Simulation summary

According to hybrid DFT (HSE06), an O vacancy with 2 added H atoms near the amorphous Al$_2$O$_3$/bixbyite In$_2$O$_3$(001) interface (in the amorphous Al$_2$O$_3$, 0.1 Å away from interface 1) (remark: one site in one model; a nearby site is lower; a lower state of another sort isn't counted; a lower structure may be missing; the passivant doesn't stay bonded at the defect; the defect moves or rebonds away from this site; includes a wider rearrangement of the stack; an unsure charge correction; not checked against measurements) has a binding energy (positive if bound) relative to 2 separate atoms of interstitial H 4.9 Å into the amorphous Al2O3 (Fermi level at the VBM of bixbyite In2O3) of 0.99 eV and a binding energy (positive if bound) relative to 2 separate atoms of interstitial H 4.9 Å into the amorphous Al2O3 (Fermi level at the CBM of bixbyite In2O3) of 0.99 eV.